Simulation summary

At the r2SCAN+D3(BJ) level, C6H6N2OSe2 in P2_1 (same cell size and shape as C6H6N2OS2) (remark: doubtful) shows a mean electron effective mass of 5.02 electron masses. At the BLYP level, 15R-SiC in R3m (under +0.75% shear between [11-20] and [1-100]) (remark: doubtful) shows a mean electron effective mass of 0.37 electron masses. As measured, unstrained SiC (15R, R3m) has an electron mass of 1 m_e. According to DFT (r2SCAN), delafossite CuGaO2 in R-3m (+1.5% [11-20] uniaxial strain, lateral dimensions fixed) has a mean electron effective mass of 0.48 electron masses. At the HLE16 level, Li9NO3 in Pm-3m shows a mean electron effective mass of 0.73 electron masses. According to DFT-PBEsol, In3Ga4AlP8 in Pm (under +4.5% shear between [100] and [010]) has a mean electron effective mass of 0.12 electron masses. According to hybrid DFT (HSE06), pyrochlore Ca2Ta2O7 (biaxial ε_∥ = +1%, (001) plane) has a mean electron effective mass of 0.70 electron masses. At the LAK level, post-perovskite MgGeO3 (biaxial ε_∥ = +0.5%, (001) plane) shows a mean electron effective mass of 0.30 electron masses. According to rVV10, C4H3OsO4P in Cc (same cell size and shape as C4H3FeO4P) has a mean electron effective mass of 2.81 electron masses.